With RPBE//rev-vdW-DF2, we obtain for the conversion of adsorbed CHCHCCH and adsorbed oxygen into adsorbed CHCCHC and adsorbed OH on Rh(100) an energy barrier measured from the isolated adsorbed reactants of 1.20 eV. Calculations on a Sb atom occupying a Mg lattice site in MgZn₇Se₈ (F-43m, #216) (an ordered alloy) with HSE06 yield an E_ZPL (electron capture, initial charge +2) of 1.92 eV, a Franck–Condon shift for electron capture at charge +2 of 0.42 eV, a ⟨ħω⟩ (e⁻ capture, initial q = +2) of 25 meV, a lower limit of the Huang-Rhys parameter for electron capture at q = +2 of 17.2, a configuration-coordinate crossing-point barrier for electron capture by the +2 charge state of 1.33 eV and an E_em (radiative e⁻ capture, initial charge +2) of 1.50 eV. Calculations on a Pb atom occupying a Zn lattice site in zinc blende ZnS (F-43m, #216) (net spin 1 μB at charge +1 and 0 μB at charge 0) with HISS (remark: such values missed their lab check) yield a vertical transition energy for radiative electron capture, initial charge state +1 of 2.00 eV, a vertical optical ionization energy, electron to the conduction band, initial charge state 0 of 2.98 eV, a vertical emission energy for radiative hole capture at charge state 0 of 0.94 eV and a vertical valence-band-to-defect transition energy, initial charge +1 of 1.92 eV. Calculations on a Ga atom (bonded to 4 O; 3.73 Å from the defect) (the higher in shift of 2 such) at an O vacancy holding one H (charge -1; as H on metal; the missing O was bonded to 3 Ga; nearest metals Ga at 1.6 Å, Ga at 1.7 Å, Ga at 2.2 Å, Zn at 3.3 Å and Ga at 3.5 Å) in amorphous Ga-Zn-O with Ga:Zn = 2:1 with r2SCAN (remark: not checked against measurements; a learned potential made the glass; metals trap two of the electrons; without the cell's charged background, about 0.2 eV higher per unit of positive charge; with the core hole its sign may differ) yield a Ga 1s binding energy shift in the initial-state approximation, relative to the Ga mean in the pristine film of -0.12 eV and a change in the atom's initial-state Ga 1s binding energy on introducing the defect of -0.31 eV. With RPBE ΔSCF on r2SCAN+rVV10 geometries, we obtain for a W atom (in C10H24N3W; bonded to 3 N, and to N of the surface) of the adsorbed product of the step W(NtBu)2(NMe2)2 → W(NtBu)2(NMe2)* + NMe2* on clean TiN(100) slab (coverage 0.86 per nm²) (remark: not checked against measurements; the product may have lower forms; less sure for a transition metal in a compound) a core-level W 4f7/2 binding-energy shift (relative to W bonded to 4 N in gaseous W(NtBu)2(NMe2)2, after adding the adsorbate-free surface's work function) of -2.81 eV. Calculations on an O atom (bonded to 1 In and 2 Ga; 3.78 Å from the defect) at an O vacancy (charge +2; the missing O was bonded to 1 In, 2 Ga and 1 Zn; nearest metals In at 2.1 Å, Zn at 2.3 Å, Ga at 2.4 Å, Ga at 2.4 Å and In at 2.8 Å) in amorphous In-Ga-Zn oxide (In:Ga:Zn = 1:3:2) with r2SCAN (remark: such values missed their lab check; a learned potential made the glass) yield a C_Q (e²qQ/h) of ¹⁷O of 3.40 MHz and a quadrupolar asymmetry parameter η_Q of 0.68. With RPBE//rev-vdW-DF2, we obtain for the reaction H2O2* → OOH* + H* on Ir(111) precovered with 1.9 hfac per nm² (1.61 nm² cell, hfac: hexafluoroacetylacetonate) (remark: the barrier may be far too high, as the path may not begin at the reactant's lowest pose; any barrier to entering the layer is left out; only an estimate, as no saddle converged; a reactant or product has no intact minimum; further bonds break past the saddle) a transition-state level on the energy profile, with the gas-phase reactant as zero of 0.81 eV. Calculations on a defect pair of a Si atom occupying a Zr lattice site and a Hf atom occupying a Zr lattice site in monoclinic ZrO₂ (P2₁/c, #14) (charge -1, spin 1/2, about C1 symmetry, nucleus: O with 3 Zr at 2.08 to 2.18 Å, 2.69 Å from the atom with the most spin) with PBEsol on HSE06 geometries yield a ¹⁷O isotropic hyperfine coupling constant of -21.9 MHz, a ¹⁷O anisotropic HFCC A_aniso (A∥ = A_iso + 2A_aniso) of -2.94 MHz, an oxygen-17 quadrupole coupling constant (QCC) of 0.75 MHz and a net spin within the atom's Voronoi cell of 0.037 electrons. With LAK on r2SCAN geometries, we obtain for an O atom (bonded to 3 Ga; 2.83 Å from the defect) at an O vacancy holding two H (charge 0; as two H on metals; the missing O was bonded to 3 Ga; nearest metals Ga at 1.9 Å, Ga at 2.2 Å, Ga at 2.6 Å, Ga at 2.7 Å and Ga at 2.9 Å) in amorphous Ga2O3 (remark: such values missed their lab check; a learned potential made the glass) a C_Q (e²qQ/h) of ¹⁷O of 5.16 MHz. With RPBE on rescaled r2SCAN geometries, we obtain for a free-standing 2.3 nm diameter [110] nanowire of Au (Fm-3m) (69 atoms per repeat) a density of states at the Fermi level of 0.361 states/(eV atom). With r2SCAN, we obtain for an isolated [001] wire in vacuum, 0.93 nm in diameter, of PdSi (Pnma, #62) (28 atoms per repeat, as Pd14Si14) (remark: this method missed its lab check on elements' work functions; partly reconstructed from the ideal cut) a WF of 4.46 eV. Calculations on a defect pair of H in an interstitial position and a Li atom occupying an Al lattice site in 2H-AlN (charge 0, spin 1/2, about Cs symmetry, nucleus: N with 4 Al at 1.88 to 1.90 Å, 2.9 Å from the atom with the most spin, mean of 2 alike) with r2SCAN on HSE06 geometries (remark: in a test radical the isotropic part was over 25% off the all-electron value) yield an a_iso(¹⁴N) of 3.69 MHz and a nitrogen-14 anisotropic hyperfine parameter (A∥ − a)/2 of 2.86 MHz. Calculations on a defect pair of Na in an interstitial position and a C atom occupying an O lattice site in low quartz (SiO₂) (charge 0, spin 1/2, about C1 symmetry, nucleus: O with 2 Si at 1.61 to 1.62 Å, 2.8 Å from the atom with the most spin) with HSE06 yield a ¹⁷O isotropic hyperfine coupling constant of -9.93 MHz, a ¹⁷O anisotropic HFCC A_aniso (A∥ = A_iso + 2A_aniso) of -3.76 MHz, an oxygen-17 quadrupole coupling constant (QCC) of -5.22 MHz, an electric field gradient asymmetry parameter of 0.21, a net spin within the atom's Voronoi cell of 0.022 electrons and an atomic s spin population ρ_s (PAW sphere) of 0.001 electrons. With LDA, we obtain for an antiparallel bilayer of GaSe-type InS on SnSe2 sliding from AbC AccA to AbC BaaB stacking (sites lettered from the bottom, anions in capitals, strained to a common lattice) (remark: not checked against measurements) a lattice parameter a of 3.788 Å, a change in the electrostatic potential step (top vacuum minus bottom vacuum) of -68.7 mV, a switchable out-of-plane polarization P_2D (half the absolute change in dipole per area) of 0.304 pC/m, a sliding barrier out of AbC AccA stacking of 20.97 meV per unit cell, an area-normalised sliding barrier out of AbC AccA stacking of 1.688 meV/Å^2 and an E_barrier for interlayer sliding out of AbC BaaB stacking of 14.77 meV per unit cell. Calculations on C_O + H near the a-Al₂O₃/bixbyite-In₂O₃(001) interface (0.4 Å into the amorphous Al2O3 from interface 1) with TASK (remark: one site in one model; the passivant doesn't stay bonded at the defect; a nearby site is lower; a lower state of another sort isn't counted; includes a wider rearrangement of the stack; an unsure charge correction; its depth differs with its charge; the same calculation in HSE06 missed its lab check) yield a +7/+5 ionization level above the VBM of bixbyite In₂O₃ of 0.65 eV. Calculations on a dangling bond on an As atom bonded to one Al, one Ga and one In, near the interface of Al₂O₃ with As-terminated In₀.₅Ga₀.₅As(001) (1.0 Å into the In0.5Ga0.5As from interface 2, the lower As-terminated (001) face of In0.5Ga0.5As against Al2O3, total charge 0, reaction: As-H + HCl → As-Cl + H2) with r2SCAN+rVV10 (remark: one path at one site in one model; an end point may not be fully relaxed; the climb out of an intermediate well exceeds this barrier; more than one step, with one saddle converged; not checked against measurements) yield an activation barrier in the forward direction of 0.10 eV. With r2SCAN, we obtain for CeO₂ (Fm-3m, #225) (fluorite-type structure, in shear on (001) along [100], other stresses relaxed) a strain normal to the shear plane at 21% shear strain of 1.7 % and a strain normal to the shear plane at 24.5% shear strain of 2.4 %. Calculations on the reaction AsH3(g) → AsH2* + H* (dissociative adsorption; AsH2 goes to the Ge atom and H to the P atom) at the two atoms of one dimer (bare Ge and bare P) on clean Ge(001)-2×1 (2.56 nm² cell) with r2SCAN+rVV10 (remark: not checked against measurements; the adsorbed state is at another site) yield a reactant adsorption energy (negative if bound) of -0.87 eV. With PBE0-D3(BJ)/SMD//B3LYP-D4 with no outer waters, we obtain for the aqueous conversion of [Te(C4H4O6)(OH)2] (seesaw, singlet, ligand bound by 1 alcohol O and 1 carboxyl O, protonated at alcohol O and carboxyl O) to [Te(C4H4O6)(OH)2(H2O)2] (octahedral, singlet, ligand bound by 1 alcohol O and 1 carboxyl O, protonated at alcohol O and carboxyl O) (balanced by liquid water; ligand, in any protonation state: L-tartrate) (remark: not checked against measurements) a standard free energy change ΔG° at 25 °C of 19.0 kJ mol⁻¹. With RPBE molecular dynamics, we obtain for one impact of a neutral 15 eV Ar atom on chlorinated monoclinic HfO2(-111), with 2.3 terminal Cl and 6.9 bridging Cl per nm² (incident along the normal, aimed at a point 0.1 Å from the highest Hf atom, on a line that passes 0.10 Å from Hf at the top and 1.27 Å from O 1.5 Å below the top, slab at 0 K) (remark: not checked against measurements; one trajectory, not a mean) a count of broken slab bonds among the remaining atoms after relaxation of 1 and a number of new bonds in the slab between the atoms that remain, after relaxing of 0.00. With HSE06, we obtain for a Cr atom occupying an Al lattice site in corundum (Al₂O₃) (charge +2, spin 1/2, about C1 symmetry, nucleus: Cr with 6 O at 1.68 to 1.98 Å, part of the defect and with the most spin) (remark: transition-metal guests' couplings missed their lab check; the orbital term is left out, and may be large) a smallest-magnitude principal value of the ⁵³Cr hyperfine tensor of -0.45 MHz, an intermediate-magnitude principal HFCC A_ii(⁵³Cr) of 5.73 MHz, a ⁵³Cr hyperfine tensor eigenvalue with the largest absolute value of 80.8 MHz and a core spin-polarisation contribution to the ⁵³Cr Fermi contact term of 65.3 MHz. Calculations on a surface In atom (bonded to 3 As, and to C of the adsorbate; 0.1 Å below the adsorbate-free surface's top heavy atom) beside the adsorbed product of the step ZnEt2 → ZnEt* + Et* on clean InAs(110) slab (coverage 0.64 per nm²) with r2SCAN ΔSCF on r2SCAN+rVV10 geometries (remark: its lab check passed, but had no case like this; the product may have lower forms) yield an In 3d5/2 binding energy shift relative to the substrate peak of -0.26 eV, a ΔBE_initial(In 3d5/2) vs. substrate peak of -0.50 eV and a final-state (screening) contribution to the In 3d5/2 binding energy shift from the substrate line of 0.24 eV. Calculations on a Br atom occupying an O lattice site in zincite (ZnO) (in its lowest form at each charge) with HSE06 (remark: not checked against measurements) yield a relaxation volume at charge +1, Fermi level at the top of the valence band of 17.8 Å³, a relaxation volume at charge +1, Fermi level at the bottom of the conduction band of 20.4 Å³, a biaxial strain coefficient of the formation energy ((001) plane, tensile strain positive) in charge state +1, Fermi energy at the valence-band maximum of -181 meV/% and a formation energy strain slope, uniaxial tension ∥ [100], q = +1, E_F − E_VBM = 0 of -51 meV/%. Calculations on an O atom (bonded to 2 Hf at 1.92 to 2.01 Å with an angle of 130°; 2.6 Å from the defect's centre; 4.2 Å into the amorphous HfO2 from the electrode's outer plane) at F on O's site (2.0 Å into the amorphous HfO2 from the electrode's outer plane) in a stack of a-HfO₂ between two TiN(001) contacts with r2SCAN ΔSCF (remark: atoms' shifts narrowly missed their lab check; one small model of the interface; the stack has a lower, rebuilt form) yield an O 1s CLS vs. the same atom with the defect absent of 0.19 eV. Calculations on hydrogen interstitial in a-SnO₂ (156-atom sample no. 6) with r2SCAN + transition-state theory (remark: a learned potential made the glass; the activation energy is too high, to judge by measurements on In-Ga-Zn oxides) yield an activation energy E_a for diffusion of the defect with charge +1 between 100 and 400 °C of 1.32 eV and a log10 D_0 (cm²/s), q = +1, 100–400 °C of -1.6. Calculations on a Ga atom (bonded to 4 O; 3.33 Å from the defect) at an O vacancy holding one H (charge +1; as H on metal; the missing O was bonded to 3 Ga and 1 Zn; nearest metals Ga at 1.8 Å, Ga at 2.0 Å, Ga at 2.4 Å, Zn at 2.6 Å and Ga at 3.6 Å) in amorphous indium gallium zinc oxide with an atomic ratio of In:Ga:Zn = 1:4:1 with r2SCAN (remark: such values missed their lab check; a learned potential made the glass) yield a ⁷¹Ga NMR quadrupolar coupling parameter C_Q of 11.3 MHz and a quadrupolar asymmetry parameter η_Q of 0.64. With HSE06, we obtain for an O vacancy with added NH near the interface of Al2O3 on Al0.25Ga0.75N(0001) (0.8 Å into the amorphous Al2O3 from interface 1, the Ga face, (0001), of Al0.25Ga0.75N against Al2O3) (remark: one site in one model; the glass itself may hold the carrier; this method missed its lab check) an ε(+2/0) − E_VBM, Al₀.₂₅Ga₀.₇₅N of 0.62 eV. Calculations on Pt on Si's site next to interstitial O in diamond cubic Si (Fd-3m) (net spin 0 μB at charge 0 and 1 μB at charge -1) with HSE06 (remark: such values missed their lab check) yield a lattice relaxation energy in charge state 0, starting from the relaxed structure of charge state -1 of 0.12 eV, a Huang–Rhys factor S for relaxation in charge state 0 from the geometry of charge state -1 of 6.0, a ħΩ (charge 0, 0/-1 configuration coordinate) of 20 meV, a lattice relaxation energy in charge state -1, starting from the relaxed structure of charge state 0 of 0.12 eV, a Huang–Rhys factor S for relaxation in charge state -1 from the geometry of charge state 0 of 5.9 and a ħΩ (charge -1, 0/-1 configuration coordinate) of 20 meV. Calculations on an ordered alloy with Se substituting for 1 of 16 Ru atoms in Ru (P6₃/mmc, #194) (neutral Ru15Se cell of symmetry Pm, in tension along [0001], other stresses relaxed) with PBEsol (remark: the cell distorts with no load, and only one orientation of that was followed) yield a true tensile stress at 10.8% strain of 31.6 GPa and a true tensile stress at 12.5% strain of 30.6 GPa. Calculations on a perfect crystal of fluorite NiSi2 (pulled normal to (111) at 0 K with the lateral lattice held and no shear, in its smallest cell, which allows no slip, tension positive) with PBEsol yield a σ_n at ε = 0% of -0.1 GPa, a σ_n at ε = 3% of 7.2 GPa, a σ_n at ε = 6% of 12.5 GPa, a σ_n at ε = 9% of 16.5 GPa, a σ_n at ε = 12% of 19.8 GPa and a σ_n at ε = 15% of 22.7 GPa. With RPBE on rescaled r2SCAN geometries, we obtain for F trapped at a vacancy of Ti in Ti5Si3 (P63/mcm) (the lowest of the inequivalent Ti sites, F next to 5 Ti) (remark: not checked against measurements; includes the vacancy's move to another kind of site; a site further from the vacancy may bind it more) a binding energy E_b between the vacancy and the F interstitial (zero-point vibrations omitted, positive if binding is favourable) of -0.04 eV and a F–vacancy binding energy (relative to interstitial F, positive for attraction, with r2SCAN ZPE correction) of -0.04 eV. With B3LYP-D4/C-PCM, we obtain for the reaction in which H₂O₂ in water oxidizes the cadmium–sulfur bond of the CdS model cluster Cd(OH)(H₂O)₂-SH (3 further explicit waters, etchant at 1 mol/L, multistep oxidation) (remark: this method missed its lab check; the metal has fewer neighbors than in many solids, so may react far more easily than its film; the metal may hold too few waters; ωB97M-V's barriers on metals are below measured ones) a rise in G at 25 °C evaluated between the same two points as the ωB97M-V barrier of 99.2 kJ mol⁻¹.